Calculated properties

When Si3N4 [No. 176] (β-Si3N4 type, pure shear stress on the (01-10) plane in the [0001] direction) is calculated with r²SCAN, the τ_true at shear strain γ = 1.4% is 1.54 GPa, the τ_true at shear strain γ = 3.5% is 3.84 GPa, the τ_true at shear strain γ = 7% is 7.58 GPa, the τ_true at shear strain γ = 10.5% is 11.2 GPa, the τ_true at shear strain γ = 14% is 14.5 GPa and the τ_true at shear strain γ = 17.5% is 17.7 GPa.
We ran RPBE on an ordered alloy with Sc on 1 of 2 Al sites in AlN [P63mc] (wurtzite structure, neutral AlScN2 cell of symmetry P3m1, Sc fills whole (0001) planes, in shear on (10-10) along [-12-10], other stresses relaxed) and found that its τ_true at shear strain γ = 1.4% is 1.02 GPa, its τ_true at shear strain γ = 3.5% is 2.51 GPa, its τ_true at shear strain γ = 7% is 4.76 GPa, its τ_true at shear strain γ = 10.5% is 6.55 GPa, its τ_true at shear strain γ = 14% is 7.74 GPa and its τ_true at shear strain γ = 17.5% is 8.21 GPa.
When InP [F-43m] (in shear on (111) along [11-2], other stresses relaxed) is calculated with RPBE, the τ_true at shear strain γ = 21% is 3.50 GPa, the τ_true at shear strain γ = 24.5% is 3.80 GPa, the τ_true at shear strain γ = 28% is 4.04 GPa, the τ_true at shear strain γ = 31.5% is 4.24 GPa, the τ_true at shear strain γ = 35% is 4.38 GPa and the τ_true at shear strain γ = 38.5% is 4.41 GPa.
When BaTiO3 [P4mm] (tetragonal perovskite structure, in shear on (010) along [001], other stresses relaxed) is calculated with GGA-PBEsol (remark: in r2SCAN the structure is unstable, or nearly so, even before it's strained), the τ_true at shear strain γ = 1.4% is 1.10 GPa, the τ_true at shear strain γ = 1.92% is 1.65 GPa, the τ_true at shear strain γ = 2.4% is 2.21 GPa, the τ_true at shear strain γ = 3.5% is 3.28 GPa, the τ_true at shear strain γ = 7% is 6.58 GPa and the τ_true at shear strain γ = 10.5% is 9.15 GPa.